{"formula": "isolated neutral Si–Ga atom pair", "case": "lowest-energy electronic solution found, vs. two non-interacting atoms", "xc": "scalar-relativistic r2SCAN", "remark": "not checked against measurements", "pair potential V(r) at r = 0.5 Å [eV]": 853.2, "pair potential V(r) at r = 0.6 Å [eV]": 496.3, "pair potential V(r) at r = 0.7 Å [eV]": 283.3, "pair potential V(r) at r = 0.8 Å [eV]": 165.3, "pair potential V(r) at r = 0.9 Å [eV]": 100.9, "pair potential V(r) at r = 1 Å [eV]": 64.39}
{"formula": "an isolated pair of neutral S and Kr atoms", "case": "lowest electronic state found, relative to the separate atoms", "xc": "scalar-relativistic Hartree-Fock", "remark": "not checked against measurements", "pair potential V(r) at r = 3 Å [eV]": 0.294, "pair potential V(r) at r = 3.25 Å [eV]": 0.137}
{"formula": "isolated neutral In–Sn atom pair", "case": "lowest-energy electronic solution found, vs. two non-interacting atoms", "xc": "scalar-relativistic ωB97M-V", "remark": "not checked against measurements", "pair potential V(r) at r = 2.4 Å [eV]": -1.042}
{"formula": "isolated neutral Mg–As atom pair", "case": "lowest-energy electronic solution found, vs. two non-interacting atoms", "xc": "scalar-relativistic ωB97M-V", "remark": "not checked against measurements", "pair potential V(r) at r = 1.1 Å [eV]": 44.31, "pair potential V(r) at r = 1.2 Å [eV]": 30.72, "pair potential V(r) at r = 1.3 Å [eV]": 21.69, "pair potential V(r) at r = 1.4 Å [eV]": 15.44, "pair potential V(r) at r = 1.5 Å [eV]": 11.00, "pair potential V(r) at r = 1.6 Å [eV]": 7.489}
{"formula": "isolated neutral Ar–Sc atom pair", "case": "lowest-energy electronic solution found, vs. two non-interacting atoms", "xc": "scalar-relativistic CCSD(T)", "remark": "not checked against measurements", "pair potential V(r) at r = 3 Å [eV]": 0.209, "pair potential V(r) at r = 3.25 Å [eV]": 0.122, "pair potential V(r) at r = 3.5 Å [eV]": 0.065}
{"formula": "an isolated pair of neutral Sb and Ba atoms", "case": "lowest electronic state found, relative to the separate atoms", "xc": "scalar-relativistic LDA", "remark": "not checked against measurements", "pair potential V(r) at r = 0.35 Å [eV]": 10113.2, "pair potential V(r) at r = 0.4 Å [eV]": 7061.8, "pair potential V(r) at r = 0.45 Å [eV]": 5057.4, "pair potential V(r) at r = 0.5 Å [eV]": 3715.7, "pair potential V(r) at r = 0.6 Å [eV]": 2049.7, "pair potential V(r) at r = 0.7 Å [eV]": 1223.2}
{"formula": "isolated neutral Sb–La atom pair", "case": "lowest-energy electronic solution found, vs. two non-interacting atoms", "xc": "scalar-relativistic CCSD(T)", "remark": "not checked against measurements", "pair potential V(r) at r = 1.1 Å [eV]": 217.4, "pair potential V(r) at r = 1.2 Å [eV]": 149.5, "pair potential V(r) at r = 1.3 Å [eV]": 104.6, "pair potential V(r) at r = 1.4 Å [eV]": 73.44, "pair potential V(r) at r = 1.5 Å [eV]": 51.45, "pair potential V(r) at r = 1.6 Å [eV]": 35.62}
{"formula": "an isolated pair of neutral V and W atoms", "case": "lowest electronic state found, relative to the separate atoms", "xc": "scalar-relativistic LDA", "remark": "not checked against measurements; lacks spin-orbit coupling, which matters here", "pair potential V(r) at r = 1.6 Å [eV]": -3.262, "pair potential V(r) at r = 1.8 Å [eV]": -5.629, "pair potential V(r) at r = 2 Å [eV]": -5.400}
{"formula": "isolated neutral Ti–Lu atom pair", "case": "lowest-energy electronic solution found, vs. two non-interacting atoms", "xc": "scalar-relativistic CCSD(T)", "remark": "not checked against measurements", "pair potential V(r) at r = 1.1 Å [eV]": 81.24, "pair potential V(r) at r = 1.2 Å [eV]": 51.95, "pair potential V(r) at r = 1.3 Å [eV]": 33.32, "pair potential V(r) at r = 1.4 Å [eV]": 21.24, "pair potential V(r) at r = 1.5 Å [eV]": 13.36, "pair potential V(r) at r = 1.6 Å [eV]": 8.194}
{"formula": "isolated neutral He–Mn atom pair", "case": "lowest-energy electronic solution found, vs. two non-interacting atoms", "xc": "scalar-relativistic PBE0", "remark": "not checked against measurements", "pair potential V(r) at r = 1.2 Å [eV]": 5.875, "pair potential V(r) at r = 1.3 Å [eV]": 4.053, "pair potential V(r) at r = 1.4 Å [eV]": 2.901, "pair potential V(r) at r = 1.5 Å [eV]": 2.160, "pair potential V(r) at r = 1.6 Å [eV]": 1.666, "pair potential V(r) at r = 1.8 Å [eV]": 1.066}
{"formula": "isolated neutral H–Au atom pair", "case": "lowest-energy electronic solution found, vs. two non-interacting atoms", "xc": "scalar-relativistic LDA", "remark": "not checked against measurements", "pair potential V(r) at r = 1.3 Å [eV]": -3.084}
{"formula": "isolated neutral N–Ag atom pair", "case": "lowest-energy electronic solution found, vs. two non-interacting atoms", "xc": "scalar-relativistic MP2", "remark": "not checked against measurements", "pair potential V(r) at r = 0.45 Å [eV]": 917.6, "pair potential V(r) at r = 0.5 Å [eV]": 681.9, "pair potential V(r) at r = 0.6 Å [eV]": 374.1, "pair potential V(r) at r = 0.7 Å [eV]": 208.5, "pair potential V(r) at r = 0.8 Å [eV]": 120.5, "pair potential V(r) at r = 0.9 Å [eV]": 71.98}
{"formula": "isolated neutral B–Pd atom pair", "case": "lowest-energy electronic solution found, vs. two non-interacting atoms", "xc": "scalar-relativistic Hartree-Fock", "remark": "not checked against measurements", "pair potential V(r) at r = 1.5 Å [eV]": -0.140}
{"formula": "an isolated pair of neutral He and As atoms", "case": "lowest electronic state found, relative to the separate atoms", "xc": "scalar-relativistic LDA", "remark": "not checked against measurements", "pair potential V(r) at r = 0.07 Å [eV]": 8023.6, "pair potential V(r) at r = 0.1 Å [eV]": 4703.4, "pair potential V(r) at r = 0.125 Å [eV]": 3281.3, "pair potential V(r) at r = 0.15 Å [eV]": 2389.8, "pair potential V(r) at r = 0.2 Å [eV]": 1367.7, "pair potential V(r) at r = 0.25 Å [eV]": 842.7}
{"formula": "isolated neutral Co–Pt atom pair", "case": "lowest-energy electronic solution found, vs. two non-interacting atoms", "xc": "scalar-relativistic MP2", "remark": "not checked against measurements", "pair potential V(r) at r = 0.35 Å [eV]": 7507.3, "pair potential V(r) at r = 0.9 Å [eV]": 246.2}
{"formula": "isolated neutral Mg–Ir atom pair", "case": "lowest-energy electronic solution found, vs. two non-interacting atoms", "xc": "scalar-relativistic r2SCAN", "remark": "not checked against measurements", "pair potential V(r) at r = 0.6 Å [eV]": 743.4, "pair potential V(r) at r = 0.7 Å [eV]": 437.6, "pair potential V(r) at r = 0.8 Å [eV]": 269.8}
{"formula": "isolated neutral Li–Fe atom pair", "case": "lowest-energy electronic solution found, vs. two non-interacting atoms", "xc": "scalar-relativistic Hartree-Fock", "remark": "not checked against measurements", "pair potential V(r) at r = 0.3 Å [eV]": 709.4, "pair potential V(r) at r = 0.35 Å [eV]": 480.7, "pair potential V(r) at r = 0.4 Å [eV]": 338.5, "pair potential V(r) at r = 0.45 Å [eV]": 246.8, "pair potential V(r) at r = 0.5 Å [eV]": 185.4, "pair potential V(r) at r = 0.6 Å [eV]": 110.6}
{"formula": "isolated neutral Ar–Sn atom pair", "case": "lowest-energy electronic solution found, vs. two non-interacting atoms", "xc": "scalar-relativistic ωB97M-V", "remark": "not checked against measurements", "pair potential V(r) at r = 1.2 Å [eV]": 72.12, "pair potential V(r) at r = 1.3 Å [eV]": 50.00, "pair potential V(r) at r = 1.4 Å [eV]": 34.53, "pair potential V(r) at r = 1.5 Å [eV]": 23.76, "pair potential V(r) at r = 1.6 Å [eV]": 16.33, "pair potential V(r) at r = 1.8 Å [eV]": 7.718}
{"formula": "isolated neutral Ga–Mo atom pair", "case": "lowest-energy electronic solution found, vs. two non-interacting atoms", "xc": "scalar-relativistic MP2", "remark": "not checked against measurements", "pair potential V(r) at r = 1.6 Å [eV]": 9.947, "pair potential V(r) at r = 1.8 Å [eV]": 3.971, "pair potential V(r) at r = 2 Å [eV]": 1.158, "pair potential V(r) at r = 2.2 Å [eV]": -0.085, "pair potential V(r) at r = 2.4 Å [eV]": -0.698}
{"formula": "Cr–Cr pair (neutral atoms, isolated)", "case": "lowest-energy electronic solution found, vs. two non-interacting atoms", "xc": "scalar-relativistic LDA", "remark": "not checked against measurements", "pair potential V(r) at r = 0.2 Å [eV]": 10692.9, "pair potential V(r) at r = 0.25 Å [eV]": 6549.4, "pair potential V(r) at r = 0.3 Å [eV]": 4185.2, "pair potential V(r) at r = 0.35 Å [eV]": 2803.1, "pair potential V(r) at r = 0.4 Å [eV]": 1966.1, "pair potential V(r) at r = 0.45 Å [eV]": 1431.8}
{"formula": "an isolated pair of neutral Ti and Nb atoms", "case": "lowest electronic state found, relative to the separate atoms", "xc": "scalar-relativistic ωB97M-V", "remark": "not checked against measurements", "pair potential V(r) at r = 0.25 Å [eV]": 9411.9, "pair potential V(r) at r = 0.3 Å [eV]": 6249.1, "pair potential V(r) at r = 0.35 Å [eV]": 4234.2, "pair potential V(r) at r = 0.4 Å [eV]": 2924.2, "pair potential V(r) at r = 0.45 Å [eV]": 2095.9, "pair potential V(r) at r = 0.5 Å [eV]": 1542.4}
{"formula": "isolated neutral V–La atom pair", "case": "lowest-energy electronic solution found, vs. two non-interacting atoms", "xc": "scalar-relativistic MP2", "remark": "not checked against measurements; less sure, as one determinant describes the pair poorly; far from CCSD(T), as second order isn't enough", "pair potential V(r) at r = 1.8 Å [eV]": -1.172}
{"formula": "an isolated pair of neutral Zn and Ta atoms", "case": "lowest electronic state found, relative to the separate atoms", "xc": "scalar-relativistic PBE0", "remark": "not checked against measurements", "pair potential V(r) at r = 0.35 Å [eV]": 7714.7, "pair potential V(r) at r = 0.4 Å [eV]": 5194.6, "pair potential V(r) at r = 0.45 Å [eV]": 3627.2, "pair potential V(r) at r = 0.5 Å [eV]": 2601.9, "pair potential V(r) at r = 0.6 Å [eV]": 1389.7, "pair potential V(r) at r = 0.7 Å [eV]": 754.7}
{"formula": "an isolated pair of neutral Mo and Rh atoms", "case": "lowest electronic state found, relative to the separate atoms", "xc": "scalar-relativistic CCSD(T)", "remark": "not checked against measurements", "pair potential V(r) at r = 1.1 Å [eV]": 110.8, "pair potential V(r) at r = 1.2 Å [eV]": 65.75, "pair potential V(r) at r = 1.3 Å [eV]": 38.09, "pair potential V(r) at r = 1.4 Å [eV]": 21.07, "pair potential V(r) at r = 1.5 Å [eV]": 10.73, "pair potential V(r) at r = 1.6 Å [eV]": 4.558}
{"formula": "isolated neutral Ti–Ag atom pair", "case": "lowest-energy electronic solution found, vs. two non-interacting atoms", "xc": "scalar-relativistic LDA", "remark": "not checked against measurements", "pair potential V(r) at r = 0.25 Å [eV]": 10575.2, "pair potential V(r) at r = 0.3 Å [eV]": 6926.3, "pair potential V(r) at r = 0.35 Å [eV]": 4648.7, "pair potential V(r) at r = 0.4 Å [eV]": 3250.1, "pair potential V(r) at r = 0.45 Å [eV]": 2341.0, "pair potential V(r) at r = 0.5 Å [eV]": 1731.1}
{"formula": "isolated neutral Mg–Se atom pair", "case": "lowest-energy electronic solution found, vs. two non-interacting atoms", "xc": "scalar-relativistic Hartree-Fock", "remark": "not checked against measurements", "pair potential V(r) at r = 0.5 Å [eV]": 835.4, "pair potential V(r) at r = 0.6 Å [eV]": 490.5, "pair potential V(r) at r = 0.7 Å [eV]": 285.9, "pair potential V(r) at r = 0.8 Å [eV]": 170.8, "pair potential V(r) at r = 0.9 Å [eV]": 106.8, "pair potential V(r) at r = 1 Å [eV]": 70.02}
{"formula": "isolated neutral Xe–Pt atom pair", "case": "lowest-energy electronic solution found, vs. two non-interacting atoms", "xc": "scalar-relativistic CCSD(T)", "remark": "not checked against measurements; lacks spin-orbit coupling, which matters here", "pair potential V(r) at r = 1.2 Å [eV]": 141.4, "pair potential V(r) at r = 1.3 Å [eV]": 90.42, "pair potential V(r) at r = 1.4 Å [eV]": 57.86, "pair potential V(r) at r = 1.5 Å [eV]": 36.85, "pair potential V(r) at r = 1.6 Å [eV]": 23.16, "pair potential V(r) at r = 1.8 Å [eV]": 8.378}
{"formula": "isolated neutral Ca–Hg atom pair", "case": "lowest-energy electronic solution found, vs. two non-interacting atoms", "xc": "scalar-relativistic MP2", "remark": "not checked against measurements", "pair potential V(r) at r = 1.8 Å [eV]": 10.01, "pair potential V(r) at r = 2 Å [eV]": 5.537, "pair potential V(r) at r = 2.2 Å [eV]": 2.969, "pair potential V(r) at r = 2.4 Å [eV]": 1.530, "pair potential V(r) at r = 2.6 Å [eV]": 0.742, "pair potential V(r) at r = 2.8 Å [eV]": 0.318}
{"formula": "an isolated pair of neutral S and As atoms", "case": "lowest electronic state found, relative to the separate atoms", "xc": "scalar-relativistic Hartree-Fock", "remark": "not checked against measurements", "pair potential V(r) at r = 0.2 Å [eV]": 9934.3, "pair potential V(r) at r = 0.25 Å [eV]": 6153.1, "pair potential V(r) at r = 0.3 Å [eV]": 3977.3, "pair potential V(r) at r = 0.35 Å [eV]": 2698.5, "pair potential V(r) at r = 0.4 Å [eV]": 1915.5, "pair potential V(r) at r = 0.45 Å [eV]": 1412.5}
{"formula": "isolated neutral Pt–Pb atom pair", "case": "lowest-energy electronic solution found, vs. two non-interacting atoms", "xc": "scalar-relativistic PBE0", "remark": "not checked against measurements; lacks spin-orbit coupling, which matters here", "pair potential V(r) at r = 1.2 Å [eV]": 160.0, "pair potential V(r) at r = 1.3 Å [eV]": 103.7, "pair potential V(r) at r = 1.4 Å [eV]": 67.06, "pair potential V(r) at r = 1.5 Å [eV]": 42.39, "pair potential V(r) at r = 1.6 Å [eV]": 25.55, "pair potential V(r) at r = 1.8 Å [eV]": 7.290}
{"formula": "an isolated pair of neutral Mg and Hg atoms", "case": "lowest electronic state found, relative to the separate atoms", "xc": "scalar-relativistic Hartree-Fock", "remark": "not checked against measurements", "pair potential V(r) at r = 1.2 Å [eV]": 54.84, "pair potential V(r) at r = 1.3 Å [eV]": 36.87, "pair potential V(r) at r = 1.4 Å [eV]": 25.32, "pair potential V(r) at r = 1.5 Å [eV]": 17.74, "pair potential V(r) at r = 1.6 Å [eV]": 12.66, "pair potential V(r) at r = 1.8 Å [eV]": 6.801}
{"formula": "isolated neutral Xe–Ba atom pair", "case": "lowest-energy electronic solution found, vs. two non-interacting atoms", "xc": "scalar-relativistic LDA", "remark": "not checked against measurements", "pair potential V(r) at r = 0.35 Å [eV]": 10604.5, "pair potential V(r) at r = 0.4 Å [eV]": 7339.6, "pair potential V(r) at r = 0.45 Å [eV]": 5248.9, "pair potential V(r) at r = 0.5 Å [eV]": 3814.7, "pair potential V(r) at r = 0.6 Å [eV]": 2090.5, "pair potential V(r) at r = 0.7 Å [eV]": 1271.9}